rSCAN predicts that In5AsSb4 (space group R3m) (remark: doubtful: it includes the strain energy of another functional's geometry) has a formation energy per atom of -0.2 eV atom⁻¹.

PBE gives the (11-20) surface of TiHfCN (space group R3m) (7.9 Å film) a work function φ of 3.3 eV.

PBEsol gives a (010)-oriented monoclinic Al$_3$PAs$_2$ surface (space group Cc) (6.0 Å thick film) an electron affinity (EA) of 5.2 eV.

PBEsol predicts that K4HgAsP (space group R3m) has an electron effective mass of 0.27 mₑ.

LDA gives a (11$\bar{2}$0)-oriented rhombohedral SbTiO$_3$ surface (space group R3m) (8.5 Å thick film) a DOS near E$_F$ (about ±0.2 eV) of 0.746 states/eV per atom, a spin polarisation of the electronic states near the Fermi level of 31.36 % and a largest on-site spin moment of 0.361 μB.

PET-MAD-S 1.6+D3(BJ) (machine-learned potential) gives a sheet of 1T-HfSe2 (space group P-3m1) (5 layers) a cleavage energy E$_{cl}$ of 0.3 J m⁻².

optB86b-vdW gives Mg2Zn3S5 (space group Cm) a calculated largest energy gap near the Fermi level of 2.319 eV and a calculated HOMO-LUMO gap of 2.319 eV.

PBEsol predicts that tetragonal LuNi$_4$P$_2$ (space group P4$_2$/mnm) has a DOS near E$_F$ (about ±0.4 eV) of 0.673 states/eV per atom.

rSCAN gives a nanosheet of trigonal ordered InSe$_{0.5}$S$_{0.5}$ (space group P$\bar{3}$m1) (layer number N = 1) (remark: doubtful) an ionization energy of 6.5 eV.

LDA predicts that TaSiC2 (space group P3m1) has a DOS near E$_F$ (about ±0.2 eV) of 0.508 states/eV per atom and an avg. Fermi velocity v$_F$ of 3.250 10⁵ m/s.

optB86b-vdW gives a (11$\bar{2}$0)-oriented rhombohedral TiTaSi$_2$ surface (space group R$\bar{3}$m) (7.2 Å thick film) (remark: doubtful: it includes the strain energy of another functional's geometry) a surface energy per unit area of 2.1 J m⁻².

LDA gives a (11$\bar{2}$0)-oriented hexagonal HfSiC$_2$ surface (space group P6$_3$mc) (8.3 Å thick film) (remark: doubtful: it includes the strain energy of another functional's geometry) a surface energy per unit area of 1.7 J m⁻².

PBEsol predicts that a (11$\bar{2}$0)-oriented hexagonal ordered Hf$_{0.5}$Zr$_{0.5}$C surface (space group P$\bar{6}$m2) (5.0 Å thick film) has a calculated energy gap of 0.0 eV.

vdW-DF2 gives a neutral F interstitial (F$_{i}$) in trigonal ordered MoS$_{0.5}$SeTe$_{0.5}$ (space group P3m1) (vs. pure elements, 24 atoms/cell) (remark: doubtful: it includes the strain energy of another functional's geometry) an energy of formation of 0.0 eV.

PBE gives Sb replacing Cd (SbCd) in rhombohedral cadmium dichloride (CdCl$_2$) (space group R$\bar{3}$m) (with 25% antimony) a net magnetic moment of the simulation cell (spin only) of 1 μB and a largest on-site spin moment of 0.335 μB.

EAM (force field) gives a (111)-oriented L12 MgAg$_3$ surface (4.7 Å thick film) a surface energy per unit area of 0.7 J m⁻².